Calculated properties

Interstitial Mn in Ta2N [P-31m] was studied in optB86b-vdW on r²SCAN geometries (remark: not checked against measurements; it pushes an atom of N off its site), where its Mn defect formation energy (reference: elemental bulk Mn) equals 4.95 eV.